Simulation summary

Within r2SCAN, cerium titanium sulfide (CeTi4S8) [R-3m, rhombohedral] is found to have a formation energy from the elements of -1.8 eV atom⁻¹. La2Ir4InSb3 [P-4m2] was studied in r2SCAN, where its formation energy from the elements equals -0.7 eV atom⁻¹. Within r2SCAN+U, NaPuWMoO8 [I-4, tetragonal] is found to have a formation energy from the elements of -2.5 eV atom⁻¹. Sc3TeCl7 [P3m1, trigonal] was studied in r2SCAN+rVV10, where its formation energy from the elements equals -2.3 eV atom⁻¹. Within r2SCAN+rVV10, C16H20N2 [P21/c] is found to have a formation energy from the elements of -0.1 eV atom⁻¹. barium zinc aluminum germanide (Ba2Zn4AlGe3) [P-4m2, tetragonal] was studied in r2SCAN, where its formation energy from the elements equals -0.4 eV atom⁻¹. Sc3SiC [P4/mbm, tetragonal] was studied in r2SCAN, where its formation energy from the elements equals -0.8 eV atom⁻¹. terbium cobalt germanide (Tb3Co2Ge3) [Cmcm, orthorhombic] was studied in r2SCAN, where its formation energy from the elements equals -0.7 eV atom⁻¹. Within r2SCAN, erbium nickel silicide (ErNi5Si3) [Pnma, orthorhombic] is found to have a formation energy from the elements of -0.7 eV atom⁻¹. titanium gold carbide (Ti3AuC) [Pm-3m, cubic] was studied in r2SCAN, where its formation energy from the elements equals -0.7 eV atom⁻¹. Ca2YRhO6 [P21/c] was studied in r2SCAN, where its formation energy from the elements equals -2.5 eV atom⁻¹. Within r2SCAN, platinum tin telluride (Pt6SnTe2) [I4mm, tetragonal] is found to have a formation energy from the elements of -0.2 eV atom⁻¹. barium calcium telluride (Ba3CaTe4) [P2/c, monoclinic] was studied in r2SCAN+rVV10, where its formation energy from the elements equals -2.0 eV atom⁻¹. Within r2SCAN, Ho6NpO12 [R-3] is found to have a formation energy from the elements of -3.8 eV atom⁻¹. InSn3Bi [P21/m] was studied in r2SCAN+rVV10, where its formation energy from the elements equals 0.1 eV atom⁻¹. Within r2SCAN, CeCm3N4 [Cmmm] is found to have a formation energy from the elements of -1.6 eV atom⁻¹.